DFT results

Q: What does HSE06 on r²SCAN geometries give for an O atom (bonded to 2 In, 1 Ga and 1 Zn; 3.89 Å from the defect) at an O vacancy holding one H (charge +1; as H on metal; the missing O was bonded to 1 Ga and 2 Zn; nearest metals Zn at 1.9 Å, Ga at 1.9 Å, Zn at 2.3 Å, Zn at 3.5 Å and In at 3.6 Å) in amorphous 1:1:4 indium-gallium-zinc oxide (remark: such values missed their lab check; a learned potential made the glass)?
A: The ¹⁷O quadrupolar coupling constant C_Q is 3.98 MHz.

Q: What does HSE06 ΔSCF on r²SCAN geometries give for a boron–phosphorus defect pair (B_Ga–P_N) in wurtzite gallium(III) nitride (charge 0, atom: B with 3 N at 1.64 to 1.65 Å and 1 P at 1.96 Å, part of the defect) (remark: such values missed their lab check, which had only other elements)?
A: The B 1s binding energy minus that of boron substituting for gallium in charge state 0 is -0.75 eV.

Task: estimate the transition-state theory on HSE06-D3(BJ)//r²SCAN+rVV10 result for the reaction O-H* + MoCl5 → O-MoCl4* + HCl at a full inhibitor layer of bis(dimethylamino)dimethylsilane (bound by SiMe2(NMe2)2 + H* → SiC4H12N* + C2H7N; 1.4 per nm²) on Cu2O(100) with 5.6 bridging OH/nm² (model of native copper oxide) (1.43 nm² cell, gas at 10 Pa) (remark: not checked against measurements; its electronic state is in doubt; with estimated vibrations).
Answer: Arrhenius-form activation energy for release of the gaseous product from the surface at 400 °C 0.42 eV and lg(k_des/s⁻¹) for gaseous product desorption, T = 400 °C 12.3

Task: estimate the ωB97M-V//r²SCAN+rVV10 with a CCSD(T) cluster correction result for the reaction O-H* + SiMe3(NC4H8) → O-SiMe3* + pyrrolidine (first ligand exchange) on low-cristobalite SiO2(101) with 4.9 single silanol groups per square nanometre (1.63 nm² cell) (remark: not checked against measurements).
Answer: reactant adsorption energy (negative if bound) -1.05 eV and overall reaction energy, from separated reactants to separated products -0.87 eV

Q: What does scalar-relativistic ωB97M-V give for the strontium–niobium neutral-atom pair in isolation (lowest electronic state found, relative to the separate atoms) (remark: not checked against measurements)?
A: The E_int at R = 2.2 Å is 1.159 eV, the E_int at R = 2.4 Å is 0.193 eV and the E_int at R = 2.6 Å is -0.276 eV.

Task: estimate the RPBE on r²SCAN geometries result for cobalt at the copper position (Co_Cu) in copper dialuminide (I4/mcm) (remark: not checked against measurements).
Answer: solution energy of Co relative to bulk Co and bulk Cu -0.67 eV

Q: What does DFT-r2SCAN give for interstitial-type H defect near the interface of a monoclinic HfO2(001) layer on non-crystalline SiO2 (2.3 Å into the monoclinic HfO2 from interface 2, bonded to 1 O at charge +1, bonded to 2 Hf at charge -1) (remark: one site in one model; one charge is only metastable; its depth differs with its charge; the same calculation in HSE06 missed its lab check)?
A: The ε(+1/0) − E_VBM (monoclinic HfO2) is 5.44 eV.

Q: What does r²SCAN+rVV10 give for the reaction Si-O + H2O → Si-OH + H-O of one molecule with one Si-O bond in amorphous SiO_x network with stoichiometry x = 1.75 (represented by Si40O70) (at one 1.62 Å bond picked as typical, with the attacked Si bonded to 4 O, and the leaving O to 2 Si at an angle of 125° to the bond) (remark: not checked against measurements; the glass is a bond-switching model)?
A: The relative energy ΔE of the reactant complex (free gas + empty glass = 0) is -0.49 eV.

Task: estimate the optB88-vdW//rev-vdW-DF2 result for SiI3N(CH3)2(ads) on TiSi(210) (Si-term., b < c < a) (remark: the same calculation in rev-vdW-DF2 missed its lab check).
Answer: adsorption energy, with more negative values meaning stronger binding -1.49 eV and formation energy referenced to gas-phase CH4, NH3, SiH4, HI and H2 -2.25 eV

Task: estimate the r²SCAN+rVV10 result for Sn(OMe)4 adsorbed on bare Cu(111) (coverage 1.14 per nm², intact) (remark: this method missed its lab check; partly dissociated, with a bond stretched by over 18%).
Answer: Ead (negative values indicate attraction to the surface) -2.94 eV

Task: estimate the rev-vdW-DF2 result for solid Nb(C2H6Se)Cl5 (C2H6Se has SMILES C[Se]C) (molecular crystal, space group Cmc21, 2 formula units per primitive cell) (remark: this method missed its lab check on differences between like compounds; melting and decomposition are ignored; this method overstates metal-organics' vapor pressures, on average over tenfold; this functional's sublimation energies depend on the pseudopotentials).
Answer: log₁₀[p_vap(25 °C)/Pa] -1.6, log₁₀[p_vap(50 °C)/Pa] -0.3, log₁₀[p_vap(100 °C)/Pa] 1.8, log₁₀[p_vap(150 °C)/Pa] 3.4 and equilibrium sublimation temperature at p = 1 Torr 383 K

Q: What does DD-PBE0 on HSE06 geometries give for arsenic at the aluminum position (As_Al) in sapphire (aluminium oxide) (charge +1, spin 1/2, about C3 symmetry, nucleus: Al with 6 O at 1.85 to 1.97 Å, 3.54 Å from the atom with the most spin, mean of 3 alike) (remark: this charge is never the stable one; the isotropic part lacks core polarization)?
A: The ²⁷Al Fermi contact coupling A_iso is 2.72 MHz and the ²⁷Al anisotropic hyperfine constant b (A∥ = a + 2b) is 0.60 MHz.